DFT results

r2SCAN+rVV10 gives the (010) surface of Nb4CN [P21/m] (4.7 Å film) (remark: doubtful: it includes the strain energy of another functional's geometry) a surface energy of 3.18 J/m². EAM (force field) gives the (110) surface of face-centered cubic platinum (4.2 Å film) a surface energy of 1.71 J/m². Experiment gives Pt (Fm-3m) a mean surface energy of 2.28 J/m² (at the melting point). PET-OMAD-S (machine-learned potential) gives the (010) surface of In4AlGaAs6 [Cm, #8] (6.3 Å film) a surface energy of 0.58 J/m². GGA-PBEsol gives the (110) surface of Li2PtSb [F-43m, #216] (18.0 Å film) (remark: doubtful: it includes the strain energy of another functional's geometry) a surface energy of 0.85 J/m².